Computed values

r2SCAN run on Ti3VTe8 (R-3m), atomically thin sheet, 2L finished: net magnetization = 0.1 μ_B/atom
r2SCAN run on (111)-oriented Fe surface (Fm-3m), 9.8 Å thick layer (remark: doubtful) finished: net magnetization = 2.9 μ_B/atom
HSE06 run on (11-20)-oriented Pt7Ni2 surface (P-31m), 9.4 Å thick layer finished: net magnetization = 0.6 μ_B/atom
PBEsol run on (010)-oriented double perovskite La2ZnRhO6 surface, 11.3 Å thick layer finished: net magnetization = 0.1 μ_B/atom
r2SCAN run on U2SbN2 (P-3m1) finished: net magnetization = 0.6 μ_B/atom
MS0 run on D019 Ni3In finished: net magnetization = 0.4 μ_B/atom
r²SCAN+rVV10 run on (110)-oriented Y2NiF8 surface (C2/m), 16.5 Å thick layer finished: net magnetization = 0.2 μ_B/atom
HSE06 run on (100)-oriented Eu2CN2Cl2 surface (C2/m), 4.7 Å thick layer finished: net magnetization = 2.0 μ_B/atom
optB88-vdW run on Ni2AuGa, (100) film, about 9 Å thick (on the ordered crystal's own axes), with Co for the outermost Ni finished: net magnetization = 0.2 μ_B/atom
PBEsol run on (10-10)-oriented Sc2FeCo3 surface (P6_3/mmc), 8.4 Å thick layer finished: net magnetization = 0.8 μ_B/atom
HSE06 run on Co2Ni8Zn (C2/m) finished: net magnetization = 0.9 μ_B/atom
LDA run on (11-20)-oriented UCuGe surface (P-6m2), 4.1 Å thick layer finished: net magnetization = 0.7 μ_B/atom